* shorted thin-film capacitor of wurtzite-structured Al₀.₆₇Sc₀.₃₃N(0001) with Ti-terminated TiN(111) as top and bottom electrodes, 8 cation planes thick, ordered alloy with zigzag chains of the rarer cation, rock-salt TiN strained to fit the film, abrupt single-domain model, with Ta in place of the metal of the electrode's first plane at its top interface: r2SCAN+rVV10 (remark: not checked against measurements; the electrode is strained by up to 5.6%; an electrode reconstructed) Φ_Bn(P↑) − Φ_Bn(P↓), averaged over both interfaces -0.11 eV, areal energy difference ΔE/A (polarised up minus polarised down) -0.83 J m⁻², top electrode (TE) bias at which neither polarisation direction is energetically favoured (first-order approximation) 0.36 V